zinc-blende GeSi (F-43m), H interstitial, ordered model, q = -1, without phonon-carrier scattering / PBEsol (partly with r²SCAN force constants) + T-matrix and Boltzmann transport (remark: the same calculation in r2SCAN missed its lab check on dopants that give free carriers; from a small supercell, whose images affect the defect strongly; the real, disordered material conducts heat much less well) / defect density required to reduce the lattice thermal conductivity by 10% at 300 K: 1.4e+19 cm⁻³ / defect density required to reduce the lattice thermal conductivity by 50% at 300 K: 2.2e+20 cm⁻³
Cl-Si(100)(2×1) with one Si-Cl bond on each dimer atom, one impact of a neutral 50 eV Ar atom, incident at 75° from the normal, on a line that passes 1.52 Å from Cl 1.9 Å above the top and 0.90 Å from Cl 1.9 Å above the top, slab at 0 K, depths below the host's highest atom, negative above it / r²SCAN molecular dynamics (remark: one trajectory, not a mean) / total kinetic energy of the slab atoms after 25.9 fs: 0.01 eV / total kinetic energy of the slab atoms after 30.1 fs: 0.02 eV / total kinetic energy of the slab atoms after 51.1 fs: 0.05 eV / total kinetic energy of the slab atoms after 58 fs: 1.06 eV / total kinetic energy of the slab atoms after 68.8 fs: 2.84 eV / total kinetic energy of the slab atoms after 96.5 fs: 5.21 eV
a-InGaO (In:Ga = 3:1), O atom (bonded to 3 Ga at 1.87 to 1.98 Å), no defects, quench #1 / r²SCAN with semicore states (remark: such values missed their lab check; a learned potential made the glass) / nuclear quadrupole coupling constant C_Q of ¹⁷O: 3.75 MHz
C + Cr system (two neutral atoms in free space), lowest-lying state found, measured from the free-atom dissociation limit / scalar-relativistic LDA (remark: not checked against measurements) / E_int at R = 1.4 Å: -4.223 eV
clean Co(0001), surface Co atom (bonded to H and 9 Co, and to B of the adsorbate; level with the adsorbate-free surface's top heavy atom; one of 2 alike) beside reacted B2H6 (split into B2H5 (on Co) and H (on Co)), surface concentration Γ = 1.19 nm⁻² / r²SCAN ΔSCF on r²SCAN+rVV10 geometries (remark: its lab check passed, but had no case like this; other products may be lower; about the mean of a spin-split line) / Co 2p3/2 core-level shift with respect to the substrate line: 0.01 eV / Co 2p3/2 core-level shift excluding final-state screening, relative to the same line of the substrate: -0.11 eV / final-state contribution to the Co 2p3/2 core-level shift relative to the substrate peak: 0.12 eV
InGaZnO4 (P2/m), Zn on Ga's site, Ga and Zn ordered in rows, charge 0, spin 1/2, about Cs symmetry, nucleus: Zn with 5 O at 1.96 to 2.17 Å, 2.07 Å from the atom with the most spin, mean of 2 alike / r²SCAN on HSE06 geometries (remark: the isotropic part lacks core polarization) / ⁶⁷Zn Fermi contact parameter a: -14.2 MHz / ⁶⁷Zn anisotropic hyperfine constant b (A∥ = a + 2b): -1.44 MHz
zinc-blende GaAs (F-43m), interstitial N, charge 0, spin 1/2, about C2v symmetry, nucleus: Ga with 4 As at 2.43 to 2.45 Å, 5.8 Å from the atom with the most spin, mean of 4 alike / DD-PBE0 on HSE06 geometries (remark: the isotropic part lacks core polarization) / Fermi contact term for ⁶⁹Ga: 23.5 MHz / ⁶⁹Ga anisotropic hyperfine parameter b (A∥ = a + 2b): 2.67 MHz
CO on fluorinated α-Al2O3(0001) with 15.3 bridging F/nm², associative (non-dissociative) adsorption at 0.73 nm⁻² / HSE06-D3//r²SCAN+rVV10 (remark: not checked against measurements) / adsorbate binding energy E_b (more negative = stronger binding): -0.14 eV
fluorinated hexagonal wurtzite (P6_3mc) ZnO(10-10) with 11.9 F/nm², reaction ZnI* + F* → Zn vacancy + ZnFI(g) at a top Zn atom (originally bonded to 4 F and 1 O), surface unit cell of 1.34 nm² / r²SCAN+rVV10 (remark: not checked against measurements; the surface is metastable, as it has a lower form) / desorption energy of the volatile etch product: 2.71 eV
Si_Mo at the (103)[010] symmetric tilt grain boundary in C11b MoSi2, a single antisite in a boundary cell of area 0.99 nm² / RPBE (remark: not checked against measurements) / Rice-Wang change in work of separation per antisite atom, with the antisite atom at its most stable site on either fracture surface (negative = embrittling): -2.93 eV
germanium (Ge), S on a lattice site, 1 × 10²⁰ cm⁻³ defects in the +1 charge state, 1 unpaired electron each, at 300 K in the relaxation time approximation, excluding scattering by free carriers / PBEsol (partly with r²SCAN force constants) + T-matrix and Boltzmann transport (remark: the same calculation in r2SCAN missed its lab check on dopants that give free carriers; leaves out scattering by the defect's spin or reorientation; from a small supercell, whose images affect the defect strongly; the host's gap nearly or wholly closes in this functional; sensitive to a small gap between the defect's levels) / 50% accumulation frequency of the lattice thermal conductivity: 1.0 THz / phonon mean free path Λ corresponding to a normalized cumulative thermal conductivity of 50%: 570 nm
CO2* → CO* + O* step on an Ru(0001) surface pre-dosed with 5.9 CO per nm², 1.02 nm² surface supercell / r²SCAN+rVV10//rev-vdW-DF2 (remark: not checked against measurements) / ΔE_rxn (species adsorbed separately): -1.23 eV
tetragonal (P42/nmc) HfO2:Tm with Tm at a cation-site fraction of 12.5% and compensating V_O at an O-site fraction of 3.12%, 0 GPa, Hf28Tm4O62 quasirandom supercell, single configuration / DFT-PBEsol (remark: the same calculation in r2SCAN+rVV10 missed its lab check; the tetragonal cell is distorted, and is tetragonal only on average; the cell is held, and may deform if free; nearer to cubic than to tetragonal) / mean static dielectric constant at fixed strain: 28.9 / lowest principal static dielectric constant at constant strain: 25.9 / intermediate principal static dielectric constant (strain-clamped): 28.9 / highest principal component of the static clamped-strain permittivity: 31.9
CO(ads) → C(ads) + O(ads) over Si-terminated Mo3Si (110) / RPBE//rev-vdW-DF2 (remark: not checked against measurements) / ΔE_rxn (species adsorbed separately): 1.06 eV
an interstitial O2 molecule in amorphous In-Ga-Zn oxide (In:Ga:Zn = 1:1:2) / DFT-r2SCAN (remark: a learned potential made the glass; not checked against measurements, and a related check on crystals missed) / standard deviation of the transition level ε(0/-2) over void-adjacent sites: 0.23 eV / standard deviation of the transition level ε(0/-1) over void-adjacent sites: 0.22 eV / standard deviation of the transition level ε(-1/-2) over void-adjacent sites: 0.34 eV
gas-phase dissociative electron attachment e⁻ + BH2(iPr) → BH2⁻ + iPr / ωB97M-V//ωB97X-D3(BJ) (remark: not checked against measurements; a ground state's spin is unsure) / 0 K thermochemical threshold energy: 3.95 eV